{"formula": "orthorhombic Sb2Se3", "sg": "Pnma", "measured": "band gap 1.2 eV (orthorhombic, 0 K, approximate)", "xc": "PBE0-1/3", "theoretical E_gap [eV]": 2.4}
{"formula": "MnFe4Pt4Ni", "sg": "P4mm, no. 99", "xc": "MS1", "theoretical E_gap [eV]": 0.0}
{"formula": "VSeS", "sg": "Pm, no. 6", "case": "using the TaSeS cell parameters", "xc": "HSE06+D3(BJ)", "theoretical E_gap [eV]": 0.0}
{"formula": "Y3RhPd2Ga3", "sg": "P-62m", "case": "on the lattice of Sc3RhPd2Ga3", "xc": "HSE06", "theoretical E_gap [eV]": 0.0}
{"formula": "Mg2Ga2S2Se3", "sg": "P-3m1, no. 164", "xc": "HSE06+D3(BJ)", "theoretical E_gap [eV]": 1.9}
{"formula": "CTl4Cl6O", "sg": "R3m, no. 160", "xc": "r2SCAN+rVV10", "theoretical E_gap [eV]": 1.2}
{"formula": "W2TiMoS8", "sg": "P3m1", "case": "+0.8% biaxial strain in the (0001) plane", "xc": "HSE06", "theoretical E_gap [eV]": 0.0}
{"formula": "Ge2H4O2SSe", "sg": "Pc, no. 7", "case": "under an applied pressure of 2 GPa", "xc": "HSE06+D3", "theoretical E_gap [eV]": 3.3}
{"formula": "KCaHgSb", "sg": "P-43m, no. 215", "case": "using the KBaHgSb cell parameters", "xc": "PBEsol+D3", "theoretical E_gap [eV]": 0.9}
{"formula": "Mg3Zn3S4Se2", "sg": "P3m1, no. 156", "xc": "r2SCAN50", "theoretical E_gap [eV]": 5.7}
{"formula": "orthorhombic CaZrO3", "xc": "vdW-DF-C09", "theoretical E_gap [eV]": 4.0}
{"formula": "elpasolite Cs2LiLaI6", "xc": "HSE12s", "theoretical E_gap [eV]": 4.1}
{"formula": "rock-salt ZnSe", "case": "under an applied pressure of 8 GPa", "measured": "ZnSe (phase not stated) at ambient pressure: band gap 2.7 eV (300 K, direct; zincblende and wurtzite not distinguished)", "xc": "HSE06", "theoretical E_gap [eV]": 0.0}
{"formula": "BaSc4O7", "sg": "Pmn2_1, no. 31", "case": "using the BaGa4O7 cell parameters", "xc": "PBE0", "theoretical E_gap [eV]": 6.3}
{"formula": "C8H8OS2", "sg": "P-1, no. 2", "case": "+1.5% isotropic strain within the (001) plane", "xc": "HSE06+D3(BJ)", "theoretical E_gap [eV]": 2.8}
{"formula": "C28H30O2S2", "sg": "P-1, no. 2", "case": "under an applied pressure of 4 GPa", "xc": "MS0", "theoretical E_gap [eV]": 0.5}
{"formula": "Sr3Sb2O8", "sg": "R-3m, no. 166", "xc": "GW (G₀W₀@r2SCAN)", "theoretical E_gap [eV]": 5.1}
{"formula": "CaAu4Hg2", "sg": "I4/mmm, no. 139", "xc": "r²SCAN", "theoretical E_gap [eV]": 0.0}
{"formula": "Hf2Nb3RuN6", "sg": "Amm2, no. 38", "xc": "HSE06", "theoretical E_gap [eV]": 0.0}
{"formula": "TiNbV2Pd12", "sg": "I4/mmm, no. 139", "xc": "r²SCAN", "theoretical E_gap [eV]": 0.0}
{"formula": "Zn2Gd", "sg": "Fd-3m, no. 227", "xc": "WC", "theoretical E_gap [eV]": 0.0}
{"formula": "Ni2CoCuIn2", "sg": "P3m1, no. 156", "case": "-3% isotropic strain within the (0001) plane", "xc": "r²SCAN", "theoretical E_gap [eV]": 0.0}
{"formula": "HfNi2Ru4Zn", "sg": "Amm2", "case": "-0.75% biaxial strain in the (001) plane", "xc": "HSEsol", "theoretical E_gap [eV]": 0.0}
{"formula": "HfZr2PdNi3As4", "sg": "Pm", "xc": "HSE06", "theoretical E_gap [eV]": 0.0}